DFT results

crystal, functional, cell volume per atom [Å³/atom]
orthorhombic perovskite CdSnO₃, SevenNet-0 (machine-learned potential), 12.7